DFT results

We ran HSE06 on rhombohedral Al4CdP4Te [R3m] and found that its theoretical smallest direct gap is 1.635 eV. We ran HSE06 on rhombohedral Na8SF6 [R-3] (constrained to the Ag8SF6 lattice) and found that its theoretical smallest direct gap is 3.981 eV. When monoclinic GaInMg4As2N8 [Pm] is calculated with mBEEF, the theoretical smallest direct gap is 2.418 eV. We ran HISS on rhombohedral Cd3MgGe2O8 [R-3m] and found that its theoretical smallest direct gap is 3.789 eV. When rhombohedral Al3Ga2P3As2 [R3m] is calculated with HSE06, the theoretical smallest direct gap is 2.182 eV. When rhombohedral Zn3Hg4CdSe8 [R3m] is calculated with r²SCAN (remark: doubtful: the gap is so narrow that the bands may be crossed or inverted), the theoretical smallest direct gap is 0.076 eV. We ran HSE03 on monoclinic Zn3PI3 [Pm] (uniaxially strained by -2.4% along [100]) and found that its theoretical smallest direct gap is 2.836 eV. When monoclinic ZnAu2SiS2Se2 [C2] is calculated with DD-RSH-CAM, the theoretical smallest direct gap is 1.890 eV. When cinnabar (mercuric sulfide) [P3221] (+0.8% (11-20) biaxial strain) is calculated with mTASK, the theoretical smallest direct gap is 2.576 eV. Measurements on unstrained HgS (P3121) find a band gap of 2.0 eV (red form). When trigonal InNaSiF6 [P312] is calculated with r²SCAN0+SOC, the theoretical smallest direct gap is 6.311 eV. We ran HSE06 on orthorhombic Cu2Cs2Cl2IBr [Amm2] and found that its theoretical smallest direct gap is 3.304 eV. We ran HSE06 on orthorhombic Cd4MgSeTe4 [Imm2] and found that its theoretical smallest direct gap is 1.654 eV. When trigonal PtHfS4 [P-3m1] (constrained to the HfZrS4 lattice) is calculated with rev-vdW-DF2, the theoretical smallest direct gap is 1.406 eV. When orthorhombic Ag2GeTe2S [Cmc21] is calculated with HSE06, the theoretical smallest direct gap is 0.907 eV. When trigonal Al3InP3Sb [P3m1] is calculated with r²SCANh, the theoretical smallest direct gap is 1.222 eV. When rock-salt magnesia is calculated with WC, the theoretical smallest direct gap is 4.613 eV. When it is measured, the band gap is 7.7 eV (direct, optical).